CFFrO3Pb (P-6m2, #187); MS-B86bl (remark: doubtful: it includes the strain energy of another functional's geometry); ΔE_f -1.63 eV atom⁻¹
AsGeNSr2 (P2_1/m, #11); HSE06; ΔE_f -0.78 eV atom⁻¹
F6HgNaRb2 (I4/m, #87); HSE06 (remark: doubtful: it includes the strain energy of another functional's geometry); ΔE_f -2.13 eV atom⁻¹
Al2Cu2Pt3Ru (Fmmm, #69); r²SCAN; ΔE_f -0.58 eV atom⁻¹
Hf3PtSe8 (C2/m, #12); r2SCAN+D3(BJ); ΔE_f -1.23 eV atom⁻¹
As2EuRu2 (I4/mmm, #139); PET-OMat-S (machine-learned potential); ΔE_f -0.68 eV atom⁻¹
Nb6S16SnW (Pm, #6); PET-OMAD-S (machine-learned potential) (remark: doubtful: it includes the strain energy of another functional's geometry); ΔE_f -0.91 eV atom⁻¹
Ba3SrSe3Te (Immm); r²SCAN; ΔE_f -2.28 eV atom⁻¹
Bi4Sc5Sn (I4/m, #87); PBEsol; ΔE_f -0.68 eV atom⁻¹
IPdTe (P4_2/mmc, #131); r2SCAN+SOC (remark: doubtful: it includes the strain energy of another functional's geometry); ΔE_f -0.43 eV atom⁻¹
Pd2Se6Te (P-31m, #162); HSE06 (remark: doubtful: it includes the strain energy of another functional's geometry); ΔE_f -0.13 eV atom⁻¹
Hg2MgTe3 (Imm2, #44); PET-MAD-S 1.6+D3(BJ) (machine-learned potential); ΔE_f -0.48 eV atom⁻¹
AlGaIn4Sb6 (C2, #5); HSE06; ΔE_f 0.02 eV atom⁻¹
HfSn3Te4 (I4mm); rVV10; ΔE_f -0.17 eV atom⁻¹
Ge9Pd25 (P-3, #147); PET-MAD-S 1.6 (machine-learned potential); ΔE_f -0.46 eV atom⁻¹
MoN3Ta2 (P-6m2, #187); HSE06 (remark: doubtful: it includes the strain energy of another functional's geometry); ΔE_f -0.90 eV atom⁻¹
InSiTe3 (C2/m, #12), ultrathin sheet, 1-layer; MACE-MPA-0+D3(BJ) (machine-learned potential); ΔE_f -0.10 eV atom⁻¹
Mg2PdSn2 (I4_1/amd, #141); mBEEF (remark: doubtful: it includes the strain energy of another functional's geometry); ΔE_f -0.48 eV atom⁻¹
NiO8Pt3 (P-3m1, #164); HSE06 (remark: doubtful: it includes the strain energy of another functional's geometry); ΔE_f -0.48 eV atom⁻¹
I6SnSr2 (C2/m, #12), ultrathin sheet, 1-layer; rVV10; ΔE_f -1.58 eV atom⁻¹
B2CrW (I4_1md, #109); r²SCAN; ΔE_f -0.39 eV atom⁻¹
Ge2Pd6S (P-62m, #189); PET-OMat-S (machine-learned potential); ΔE_f -0.39 eV atom⁻¹
Cd3Mg2S3Te2 (R3m, #160); r²SCAN; ΔE_f -0.93 eV atom⁻¹
Lu4Al3GaC4 (Cm); PET-MAD-S 1.6 (machine-learned potential); ΔE_f -0.57 eV atom⁻¹